DFT results

BiCu₂Pd₅ (I4/mmm, tetragonal); r2SCAN; interband ε_2 at 3 eV: 10; interband ε_2 at 5 eV: 6.2
SrLa4ON4 (I4/m); r2SCAN; bulk modulus divided by modulus of rigidity: 1.81; P-wave velocity V_P: 5.62 km/s; v_t: 3.17 km/s; average sound velocity: 3.53 km/s; θ_D: 397 K; lower limit of lattice thermal conductivity: 0.95 W m-1 K-1
Ba₂BiInPd₆ (C2/m, monoclinic); r2SCAN; colour parameter L*: 78; CIELAB a* (+ red, − green): -1; CIELAB b*: 0.00; CIELAB chroma C*: 1
F₆KRb₄ (R-3c, rhombohedral); r2SCAN; magnetic polarization J: 0.050 T; Fermi-level spin polarization: -100 %